{"compound": "BHF/Rh(100) adsorption system", "method": "rev-vdW-DF2", "remark": "some starts fell apart, so it may be short-lived", "nearest surface Rh distance from adsorbate B [angstrom]": 2.16, "intramolecular B–H bond length of the adsorbed species [angstrom]": 1.23, "intramolecular B–F bond length of the adsorbed species [angstrom]": 1.35}